With r²SCANh, we obtain for alpha-LiAlO<sub>2</sub> (R-3m, No. 166) a calculated VBM–CBM gap of 8.50 eV. With r²SCAN+rVV10, we obtain for Li11Ge2Si2 (C2/m) a calculated VBM–CBM gap of 0.00 eV.